Computed values

r2SCAN gives La₈AsP₂NS₃ (C2/m) a mean distance from P to its 6 nearest neighbours of 2.949 Å and a mean distance from As to its 6 nearest neighbours of 2.987 Å. PBEsol predicts that La₅AsP₃Sb (Cm) has a mean distance from P to its 6 nearest neighbours of 3.014 Å and a mean distance from As to its 6 nearest neighbours of 3.052 Å.